Hf-Sc-Ru-In compound HfSc$_{5}$Ru$_{8}$In$_{2}$ (P2/m) by HSE06 hybrid DFT => E$_{form}$ -0.64 eV per atom